We ran rev-vdW-DF2 on RuOF₄(ads) → RuF₄(ads) + O(ads) on Ru(0001) at a Zn precoverage of 15.7 nm⁻² (1.02 nm² cell) (remark: the barrier may be far too high, as the path may not begin at the reactant's lowest pose) and found that its d<sub>TS</sub>(Ru-O), breaking bond is 2.39 Å, its magnitude of the imaginary frequency at the transition state in the rigid-slab approximation is 245 cm-1, its net charge on the adsorbate at the saddle point (Bader partitioning) is -2.43 e and its ΔZPE‡ (forward) is -0.02 eV.